Calculated properties

## unsupported (001) nanosheet comprising 6 cationic layers of orthorhombic Pca21-HfO2, polar axis: c, biaxial strain: -3%, adsorbates: none, face labels: by as-cut polarization
LDA on r2SCAN+rVV10 geometries results
remark: not checked against measurements
ΔE_bulk of the parent crystal at the same strain vs. the strain-free m-phase (P21/c): 100.3 meV per cation